the reaction Co(Cp)* → Co* + (Cp)* on Si-terminated CoSi2(111) was studied in rev-vdW-DF2 (remark: this method puts whole depositions too far uphill), where its ΔE<sub>rxn</sub> (species adsorbed separately) equals 1.10 eV.